First-principles data

otherwise H-covered Si(001)-2×1, band of the antisymmetric Ge-Si stretch of Si bonded to two Cl and two Ge (one mode per cell) at the reacting site after the step SiCl2(g) → SiCl2* (at the two atoms of one dimer (bare Ge and bare Ge)), 2.4 nm² cell by rev-vdW-DF2 (remark: the product may have lower forms) -> mean length of the stretching bonds 2.355 Å
SiO2(101) (α-cristobalite, 4.9 single silanols/nm²), band of the Si-O stretch of OH bonded to Si (mixed with the motion of the slab's own bonds; one mode per cell) at the reacting site after the step O-HfCl3* + N2H4 → O-HfCl2(NHNH2)* + HCl (earlier: HfCl4 binds at O-H and loses Cl as HCl), cell covering 1.6 square nanometres by PBEsol (remark: the product may have lower forms) -> mean length of the stretching bonds 1.623 Å